MnPdGe2 in P21; r2SCAN; total magnetic moment per atom: 0.0 Bohr magnetons per atom
BaSrRuNbO6 in F-43m; r2SCAN; total magnetic moment per atom: 0.1 Bohr magnetons per atom